Task: estimate the HSE06 hybrid DFT result for CuAuCdGeS$_3$Te (P1) (pressurized to 1 GPa).
Answer: longest distance from Cu to its first shell of neighbours 2.614 Å and change in volume -1.979 %

Task: estimate the DFT (PBEsol) result for ordered GaAs$_{0.625}$Sb$_{0.375}$ (R3m).
Answer: formation energy -0.21 eV/atom

Task: estimate the HSE06 hybrid DFT result for SSeTe4Zn6 (I222) (-2.4% biaxial strain in the (010) plane).
Answer: lowest optical phonon at the zone centre (negative if imaginary) 48.57 cm⁻¹

Task: estimate the PET-OMat-S+D3(BJ) (machine-learned potential) result for LuSi2NbO8 (I-4) (remark: without LO-TO splitting).
Answer: highest zone-center phonon frequency 864 cm-1